crystal & space group & case & functional & result \\
\hline
PtPdSe3S & Cm & - & rev-vdW-DF2 & density of states within about 0.4 eV of the Fermi energy 0.247 states/eV per atom; mixing enthalpy with respect to C2/m PtPdS4 and C2/m PtPdSe4 3.279 meV per atom \\
trigonal LaRh2P2 & P3221 & neutral point defect V_La, 30-atom supercell & HSE12 & density of states within about 0.4 eV of the Fermi energy 0.345 states/eV per atom \\
Ba2LaHfO6 & C2/m & - & TM & density of states within about 0.4 eV of the Fermi energy 0.915 states/eV per atom \\
cubic ordered Hf0.5Zr0.5Ta2 & F-43m & neutral point defect Hf_Ta, 24-atom supercell & r2SCAN & density of states within about 0.4 eV of the Fermi energy 1.807 states/eV per atom \\
hexagonal YHfZn6 & P-6m2 & - & r2SCAN & density of states within about 0.4 eV of the Fermi energy 0.396 states/eV per atom \\
cubic Fe3Pt & Pm-3n & neutral point defect V_Fe, 32-atom supercell & r2SCAN & density of states within about 0.4 eV of the Fermi energy 0.511 states/eV per atom; spin polarization near the Fermi level -48.73 %; net spin magnetization integrated over the cell 71.57 Bohr magnetons; largest single-site spin moment (m_max) 3.231 Bohr magnetons \\
tetragonal ordered Hf0.5Ti0.5NiCuGa & P-4m2 & - & r2SCAN+rVV10+SOC & density of states within about 0.4 eV of the Fermi energy 0.421 states/eV per atom \\
MgNiIn5 & P4/mmm & Ca substituting for Mg, 1 in 4 & HSE06 & density of states within about 0.4 eV of the Fermi energy 0.353 states/eV per atom \\